Simulation summary

Compound & Space group & Case & Method & Atomic volume [Å³ per atom] \\
\hline
Mg5PdAl & No. 123 & - & r2SCAN+SOC & 20.4 \\
SrBi2O4 & No. 12 & +1.5% biaxial strain in the (100) plane & r2SCAN+D3(BJ) & 18.3 \\
GaSnSe3 & P-31m & - & HSE06+D3(BJ) & 24.5 \\
WTaTiC3 & No. 174 & - & PET-OMat-S (machine-learned potential) & 10.9 \\
β1-Cu3Al & Fm-3m & +2% biaxial strain in the (111) plane & EAM (force field) & 13.6 \\
W4Mo3 & No. 160 & - & MACE-MPA-0 (machine-learned potential) & 15.9 \\
Pt3Se4Te2 & No. 156 & - & rVV10 & 23.2 \\
ordered Ga0.5Al0.5P & No. 160 & -0.75% biaxial strain in the (0001) plane & DFT (r2SCAN) & 20.1 \\
Zr4O2SbS & No. 187 & - & SevenNet-0 (machine-learned potential) & 15.8 \\
ordered SnSe1.5Te0.5 & No. 156 & - & r2SCAN+D3(BJ) & 27.8 \\
LiTi2C & No. 160 & - & PET-OMat-S (machine-learned potential) & 15.3 \\
SrIr2As2 & No. 139 & - & vdW-DF3-opt2 & 20.1 \\